Calculated properties

Fe3Sn2Ge (space group #191) by r²SCAN => resistivity times mean free path along worst axis 17.9 ×10⁻¹⁶ Ω m², spin polarisation of current 46 %
HfZrCoRh (space group F-43m) by r²SCAN => sizes of spin moments (with spin-orbit coupling, Co) 1.63 μB, sizes of spin moments (with spin-orbit coupling, Rh) 0.35 μB, net spin moment (with spin-orbit coupling) 1.70 μB per formula unit
Co5Si2B (space group #140) by r²SCAN => states at the Fermi level per eV per atom of its element (Co 3d) 0.60, states at the Fermi level per eV per atom of its element (Si 3p) 0.15, states at the Fermi level per eV per atom of its element (B 2p) 0.14
Pt9CuSb2 (space group #123) by r²SCAN => interband ε2 (0.5 eV) 34, interband ε2 (0.75 eV) 37, interband ε2 (1 eV) 43, interband ε2 (1.25 eV) 46, interband ε2 (1.5 eV) 44, interband ε2 (2 eV) 37
Ba2ScAlTe5 (space group #36) by r2SCAN+rVV10 shifted to the HSE06 gap => theoretical onset above band gap 0.40 eV, onset of direct absorption at 10 per μm 2.76 eV, direct absorption at 589 nm 1.4 per μm, efficiency of an ideal solar cell 0.5 μm thick by direct absorption 17.2 %
RbBe2UCl8 (space group R-3) by r2SCAN+U => site moments (U) 2.73 μB
Y7FeCl12 (space group R-3) by r2SCAN+rVV10 => mean Bader basin volume (Y) 15.9 Å³, mean Bader basin volume (Fe) 30.2 Å³, mean Bader basin volume (Cl) 32.4 Å³
BaBiF5 (space group #15) by r²SCAN => elastic constant (C46) 8.2 GPa
Y2V4Al3N3 (space group #15) by r²SCAN => electrons per atom (filled shells, N 2p) 4.1, band centre from the Fermi level (filled shells, N 2p) -5.25 eV
barium titanium selenide (BaTiSe3) (space group #20) by r2SCAN+rVV10 => volume 25.8 Å³/atom
Y3NiIr2In3 (space group #189) by r²SCAN => states at the Fermi level per eV per atom of its element (Y 4d) 0.56, states at the Fermi level per eV per atom of its element (Ni 3d) 0.53, states at the Fermi level per eV per atom of its element (Ir 5d) 0.37, states at the Fermi level per eV per atom of its element (In 5s) 0.035, states at the Fermi level per eV per atom of its element (In 5p) 0.50
La9InGe3S21 (space group R3) by HSE06 => theoretical band gap with spin-orbit coupling 2.83 eV
WRuZn (space group #129) by r²SCAN => wavelength (dip in reflectance) 600 nm, reflectance (dip in reflectance) 54 %
Cs2Ag2CaBr6 (space group #12) by r2SCAN+rVV10 shifted to the HSE06 gap => onset of direct absorption at 1 per μm 4.01 eV, theoretical onset above band gap 0.24 eV, onset of direct absorption at 10 per μm 4.72 eV, direct absorption at 589 nm 0.00 per μm, efficiency of an ideal solar cell 0.5 μm thick by direct absorption 0.0 %
RbCuThSe3 (space group #63) by r2SCAN+rVV10 => field gradient Vzz (Rb) -1.30 ×10²¹ V/m², field gradient's asymmetry (Rb) 0.30, quadrupole coupling size (Rb) 4.20 MHz, highest NQR line (Rb) 2.13 MHz, field gradient Vzz (Cu) -0.32 ×10²¹ V/m², field gradient's asymmetry (Cu) 0.96
TaCrSi (space group #189) by r²SCAN => wavelength (dip in reflectance) 580 nm, reflectance (dip in reflectance) 55 %
K4As3 (space group #63) by r2SCAN+rVV10 => energy above hull 6 meV/atom, cohesive energy 2.41 eV/atom, density 2.81 g/cm³
ScMg2TiCu4 (space group #123) by r²SCAN => interband ε2 (3 eV) 11, interband ε2 (5 eV) 9.2
Ni2RhZn2 (space group #12) by r²SCAN => permittivity at 633 nm (ε1) -8.4, permittivity at 633 nm (ε2) 21
Hf2Ni2InBi (space group I-42d) by r²SCAN => theoretical least direct gap with spin-orbit coupling 0.36 eV
Sr2Ca2Pd15 (space group #166) by r²SCAN => volume 18.1 Å³/atom
Ca2GaAlO5 (space group #46) by r²SCAN => electrons per atom (filled shells, O 2p) 5.2, band centre from the valence band top (filled shells, O 2p) -2.50 eV
Zr4Fe2In5 (space group P2/m) by r²SCAN => resistivity times mean free path along worst axis 37.1 ×10⁻¹⁶ Ω m², spin polarisation of current 20 %
Cs2Sc2TiSe6 (space group C2/m) by r2SCAN+rVV10 => electron mass (along b) 0.95 m_e, electron mass (at 4° from a) 1.3 m_e, electron mass (at 4° from the normal to the ab plane) 5.5 m_e
AmSe2At2 (space group P-1) by r2SCAN+rVV10 => states at the Fermi level per eV per atom of its element (Am 6d) 0.11, states at the Fermi level per eV per atom of its element (Am 5f) 0.89, states at the Fermi level per eV per atom of its element (Se 4p) 0.37, states at the Fermi level per eV per atom of its element (At 6p) 0.42
YCo2Cu (space group R3m) by r²SCAN => interband ε2 (0.5 eV) 45, interband ε2 (0.75 eV) 35, interband ε2 (1 eV) 34, interband ε2 (1.25 eV) 28, interband ε2 (1.5 eV) 27, interband ε2 (2 eV) 19
potassium fluoroselenite (KSeO2F) (space group #11) by r²SCAN => elastic constant (C11) 50.6 GPa, elastic constant (C12) 17.2 GPa, elastic constant (C13) 10.3 GPa, elastic constant (C22) 39.2 GPa, elastic constant (C23) 8.7 GPa, elastic constant (C33) 33.3 GPa
Mg2MnAu8 (space group #12) by r²SCAN => mean Bader charge (Mg) 1.64 e, mean Bader charge (Mn) 1.08 e, mean Bader charge (Au) -0.54 e
BaNi2Al2 (space group #129) by r²SCAN => wavelength (dip in reflectance) 420 nm, reflectance (dip in reflectance) 42 %
RhPd4Al5 (space group P4/mmm) by r²SCAN => absorption of a small sphere in water (400 to 700 nm) 32 μm²/μm³, absorption of a small sphere in water (700 to 1350 nm) 2.8 μm²/μm³
VNiPt6 (space group P4/mmm) by r²SCAN => sizes of spin moments (with spin-orbit coupling, V) 1.35 μB, sizes of spin moments (with spin-orbit coupling, Ni) 1.03 μB
K3Ir2O6 (space group #148) by r²SCAN => field gradient Vzz (K) 2.65 ×10²¹ V/m², field gradient's asymmetry (K) 0.84, quadrupole coupling size (K) 3.86 MHz, highest NQR line (K) 2.14 MHz